DFT results

Formula & System & Functional & Remark & Result \\
\hline
unsupported (0001) nanosheet of 7 cation layers taken from the wurtzite polymorph of GaN (P6_3mc) & 2×2 cell, with 3 × (OH⁻ added on the positive face and H⁺ added on the negative face), doped with 1 In for Ga per 35 Å² cell, dopants in the outermost cation layer at the polarization's negative face & LDA on r2SCAN+rVV10 geometries & not checked against measurements & solution energy (taking up wurtzite InN and giving off wurtzite GaN) 0.367 eV per In \\
isolated slab with 6 metal-atom layers built from bulk P42/nmc ZrO$_2$ in the (101) orientation & indexed on a 3.6 × 3.6 × 5.2 Å cell, bare, doped with 2 In for Zr and 1 O vacancy per 45 Å² cell, dopants in the outermost cation layer & PBEsol on r2SCAN+rVV10 geometries & not checked against measurements & incorporation energy per In dopant from C-type In$_2$O$_3$, with monoclinic ZrO$_2$ as by-product 0.091 eV per In; change in vacuum-level discontinuity on dopant incorporation (surface near the dopants minus remote surface) -0.09 eV \\
freestanding Hf$_{0.5}$Zr$_{0.5}$O$_2$ membrane with (100) faces and 6 cation layers, derived from the polar oIII polymorph (Pca2_1) & polar axis c, Hf and Zr in alternate planes, 1×2 cell, bare, doped with 2 In for Hf and 1 O vacancy per 51 Å² cell, dopants in the middle layers & one-shot HSE06 on r2SCAN+rVV10 orbitals and geometries & not checked against measurements; the doped film is only metastable; includes a rearrangement of a face & incorporation energy per In dopant from C-type In$_2$O$_3$, with monoclinic HfO$_2$ as by-product 0.763 eV per In \\
unsupported (10$\bar{1}$0) nanosheet of 6 cation layers taken from the wurtzite polymorph of ZnO (P6_3mc) & 2×1 cell, bare, doped with 1 In for Zn and 1 N for O per 34 Å² cell, dopants in the second cation layer & one-shot HSE06 on r2SCAN+rVV10 orbitals and geometries & not checked against measurements & solution energy (taking up bixbyite In2O3 and NH3 and giving off wurtzite ZnO and H2O) 1.860 eV per In \\